Computed values

Compound & Symmetry & Case & Method & Remark & Result \\
\hline
4H-SiC(0001), with one H on each top Si atom, after adsorbing 4.1 HCl per nm² & - & 0.98 nm² cell & rev-vdW-DF2//r2SCAN+rVV10 & a rebuilt layer, which a real surface needn't reach; on the hexagonally stacked one of this polytype's two terraces; r2SCAN+rVV10 missed its lab check on level shifts & change in vacuum level on surface modification, aligned to the potential in the slab interior 0.45 eV \\
amorphous indium gallium zinc oxide with an atomic ratio of In:Ga:Zn = 2:1:1 & - & O atom (bonded to 2 Ga and 2 Zn; 3.71 Å from the defect) at interstitial H (charge -1; as H on metal; nearest metals Zn at 1.7 Å, Zn at 1.8 Å, In at 2.1 Å, In at 3.1 Å and In at 3.3 Å) & DFT (r2SCAN) & such values missed their lab check; a learned potential made the glass; usually not the lowest form at this charge; the sign means little, as η is near 1 & ¹⁷O NMR quadrupolar coupling parameter C_Q -2.73 MHz; quadrupole asymmetry parameter η 0.92 \\
Ru (ruthenium) & P6$_3$/mmc & (0001) I2 intrinsic stacking fault, ε$_∥$ = +2% (biaxial, in-plane, tension positive) & DFT (r2SCAN) & rough & dilatation normal to the fault plane 0.09 angstrom \\
the gas-phase reaction Ru(EtCp)Me(CO)2 → RuMe(CO)2 + EtCp & - & - & a collision-limit estimate on ωB97M(2)//PBE0-D3(BJ) & not checked against measurements; far from the other functionals & upper limit of log10 k∞ (k∞ in s⁻¹) at 200 °C -29.8; upper limit of log10 k∞ (k∞ in s⁻¹) at 300 °C -20.8; upper limit of log10 k∞ (k∞ in s⁻¹) at 400 °C -14.5 \\
otherwise H-covered Si(001)-2×1 with rebonded SB steps & - & reaction Si4H10(g) → Si2H5* + Si2H5* (dissociative adsorption) at two neighbouring rebonded atoms at a step's foot (bare Si and bare Si), 4.73 nm² cell & rev-vdW-DF2//r2SCAN+rVV10 & r2SCAN+rVV10 missed its lab check on barriers; a barrierless path may exist; a lower path may exist & barrier height referenced to the adsorbed state 0.32 eV; ΔE‡ measured from the infinitely separated reactants -0.61 eV; barrier for the reverse reaction 2.21 eV; maximum uphill energy along the reaction pathway, from any state to any later one 0.32 eV \\
OH-terminated a-WO$_3$ (4.1 OH/nm²) as a model for tungsten native oxide & - & MoO2Cl2 adsorbed on a full inhibitor layer of bis(dimethylamino)dimethylsilane (bound by SiMe2(NMe2)2 + 2 H* → SiC4H13N* + C2H7N; 2.0 per nm²), less one molecule per cell,, 1.46 nm² supercell & ωB97M-V//r2SCAN+rVV10 & not checked against measurements; one patch of a glass that a learned potential made & adsorption energy of the intact molecule, negative when bound -1.21 eV \\
beta-silicon nitride & - & manganese on the silicon site, spin state with total moment 2 μB for defect charge +1 and 3 μB for defect charge 0 & HISS & this method missed its lab check & (+1/0) CTL above the VBM 0.69 eV; (+1/0) CTL below the CBM 5.94 eV \\
reaction Ti(N(CH3)2)2(CH3)Cl* + H* → Ti(N(CH3)2)2Cl* + CH4* on Al-terminated Al3Ti(110) & - & - & optB88-vdW//rev-vdW-DF2 & the same calculation in rev-vdW-DF2 missed its lab check & activation barrier with respect to the separately adsorbed reactants 0.77 eV \\
rocksalt-structured SrO/BaO superlattice with (110) interfaces & - & alternating layers 1 and 1 cation planes thick, unstressed, P4mm structure, pseudocubic setting with a ≤ b & DFT (LDA) & the same calculation in r2SCAN+rVV10 missed its lab check; functionals disagree on how polar it is; the cell is polar, so this may be a frozen ferroelectric's response & soft-mode frequency along the a axis 94 cm-1; polar soft-mode frequency ω$_{SM}$ along b 94 cm-1; soft-mode frequency (E ∥ c) 188 cm-1; ratio of the soft-mode dielectric strength to the ionic permittivity along a 0.22; ratio of the soft-mode dielectric strength to the ionic permittivity along b 0.22; soft-mode fraction of the ionic dielectric constant along c 0.82 \\
bare W(110) surface & - & reaction Mo(NMe2)4 → C8H23MoN4* + H* (by C-H scission; Mo(NMe2)4 = tetrakis(dimethylamido)molybdenum) at a full inhibitor layer of (dimethylamino)trimethylsilane (bound by SiMe3(NMe2) → SiC5H14N* + ½ H2; 2.0 per nm²), surface cell area 1.48 nm², p = 10 Pa & transition-state theory on r2SCAN+rVV10 & not checked against measurements; a product has no bond to the surface, and might desorb; an unconfirmed saddle; with estimated vibrations & log10(k$_{rev}$/s⁻¹) at 250 °C -4.3 \\
reaction CH$_3$NCH* + O* → CH$_3$NC* + OH* on the Mo(321) surface & - & - & RPBE//rev-vdW-DF2 & - & activation barrier with respect to the separately adsorbed reactants 1.38 eV \\
gas-phase reaction between SiBr$_4$ and SiCl$_3$ yielding SiBr$_3$ and SiBrCl$_3$ by abstraction & - & - & ωB97X-D3(BJ) & - & r_Si–Br (new bond in product 2) 2.18 angstrom; Mayer bond order of the new Si-Br bond in the second product 1.25; Hirshfeld charge of the silicon atom in the second product 0.32 e \\
the gas-phase reaction SiMe3(OMe) → SiMe3 + OMe & - & - & ωB97M-V//PBE0-D3(BJ) & not checked against measurements & bond-breaking enthalpy at 298 K 492.1 kJ mol⁻¹; ΔG$_{rxn}$ at 298 K and 1 bar 443 kJ mol⁻¹; ΔG$_{rxn}$ at 500 K and 1 bar 408 kJ mol⁻¹; ΔG$_{rxn}$ at 700 K and 1 bar 373 kJ mol⁻¹ \\
a 6-atom Mo cluster on bare TaC(100) & - & lowest flat-lying form & r2SCAN+rVV10 & - & minimum Mo–Mo distance within the cluster 2.37 angstrom; minimum distance to surface C atoms 2.00 angstrom; sum of the Bader charges of the cluster atoms 0.78 e; total Hirshfeld spin moment of the cluster 2.5 μB; cluster–substrate binding energy excluding the relaxation of the detached cluster (positive = bound) 17.26 eV \\
amorphous In-Zn oxide (In:Zn = 1:5) & - & O atom (neighbours Zn at 1.93 Å (which has 4 O), Zn at 1.93 Å (4 O), In at 2.01 Å (4 O); 2.78 Å from the defect) at an O vacancy holding one H (charge +1; as H on metal; the missing O was bonded to 3 In; nearest metals In at 2.1 Å, In at 2.2 Å, In at 2.9 Å, In at 3.5 Å and Zn at 3.6 Å) & HSE06 ΔSCF on r2SCAN geometries & not checked against measurements; a learned potential made the glass; without the cell's charged background, about 0.2 eV higher per unit of positive charge & core-electron binding energy shift ΔCEBE of O 1s from the O mean in the defect-free film -0.09 eV \\
pristine Rh(111) & - & Cl atom (bonded to 3 Rh of the surface) of reacted SiCl2 (split into ClSi (on Rh) and Cl (on Rh)), θ = 1.01 nm⁻² & r2SCAN on r2SCAN+rVV10 geometries & other products may be lower & Cl Bader charge (ground state) -0.40 e; Q$_{Bader}$ of Cl (final state, incl. core-hole charge) -0.01 e; increase in the adsorbate's Bader electron population with the core hole (an overestimate of the charge transfer) 0.65 \\
GaAs (gallium arsenide) & F-43m & PKA on the As sublattice, PKA coordinated by 4 Ga, 144-atom supercell, 0 K, recoil direction [0.32 -0.48 1], 26° from the direction to a bonded neighbor, impact parameter 1.1 Å with the Ga atom 2.2 Å ahead, single trajectory, PKA energy 17.2 eV & r2SCAN molecular dynamics & - & displacement of the primary knock-on atom from its lattice site at 677.38 fs 1.72 angstrom; displacement of the primary knock-on atom from its lattice site at 1012.48 fs 0.64 angstrom \\
PH$_2$ adspecies on the Al termination of CuAl$_2$(001) (theta phase) & - & - & optB88-vdW//rev-vdW-DF2 & the same calculation in rev-vdW-DF2 missed its lab check & energy of formation from PH$_3$(g) and H$_2$(g) -0.90 eV \\
transition state in the aqueous cleavage of the Si-Ge bond of SiH2(GeH3)-GeH3 (a cluster model of SiGe) by two HF & - & 3 further explicit waters, etchant at 1 mol/L, its parts already together, direct path with no adduct; at this point: Si-F forms, Si-Ge breaks and 5 H transfers & ωB97M-V/SMD//B3LYP-D4 & - & Si-Ge WBO (bond to leaving group) 0.08; IAO-derived charge of the silicon center 0.89 e; leaving-germanium IAO charge -0.25 e; Si-F Wiberg bond order (forming bond) 0.56 \\
a-InGaO (In:Ga = 1:5) & - & O atom (bonded to 2 In and 2 Ga; 3.18 Å from the defect) at an O vacancy (charge +2; the missing O was bonded to 3 Ga; nearest metals Ga at 1.7 Å, Ga at 2.1 Å, Ga at 2.2 Å, Ga at 2.4 Å and Ga at 3.2 Å) & DFT (r2SCAN) & not checked against measurements; a learned potential made the glass; without the cell's charged background, about 0.2 eV higher per unit of positive charge; with the core hole its sign may differ & initial-state oxygen 1s core-electron binding energy minus its mean value in the film without defects 0.27 eV; O 1s BE shift (initial state only, same atom, defective minus pristine) 0.18 eV \\
gas-phase fragmentation [Pt(PF$_3$)$_4$]⁺ → [Pt(PF$_3$)$_3$]⁺ + PF$_3$ & - & - & ωB97M-V//ωB97X-D3(BJ) & not checked against measurements & energy of dissociation at 0 K 1.06 eV \\
gas-phase electron-impact dissociative ionization InF$_2$ + e⁻ → F⁺ + InF + 2e⁻ & - & - & B2GP-PLYP-D3(BJ)//ωB97X-D3(BJ) & not checked against measurements & E$_{th}$ (thermochemical, 0 K) 19.83 eV \\
N on O's site in amorphous In-Ga-Zn oxide (In:Ga:Zn = 2:1:3) & - & at an O site originally bonded to Zn at 1.94 Å, Zn at 1.97 Å, In at 2.12 Å, In at 2.27 Å & HSE06 (relaxed in HSE06) & a learned potential made the glass; not checked against measurements, and a related check on crystals missed; the RPA puts such levels lower in energy; one site in one model & (+1/-1) CTL below the CBM 0.82 eV \\
reaction Zr(GeH$_3$)Cl$_3$(g) → ZrCl$_3$(g) + GeH$_3$(g) & - & - & r2SCAN-D4//ωB97X-D3(BJ) & not checked against measurements & dissociation energy at 0 K 2.28 eV \\